According to the study of adsorption in BEEF-vdW (on RPBE's structures), the (111) surface of YOs2B2 (Fddd) has a BEEF-vdW ensemble spread of the N* binding energy of 0.13 eV.